{"formula": "Pm-3m NbO(100) on Pm-3m HoTl(100)", "xc": "r²SCAN+rVV10", "ideal work of separation (W_sep) [J m-2]": 2.56, "closest atomic contact across the interface [Å]": 2.46, "contact potential [eV]": -0.381}
{"formula": "Ag2SiO3 (011) (P212121)/ScNiBi (110) (F-43m) interface", "xc": "r²SCAN+rVV10", "ideal work of separation (W_sep) [J m-2]": 2.34, "closest atomic contact across the interface [Å]": 2.05, "interfacial dipole [eV]": 0.462}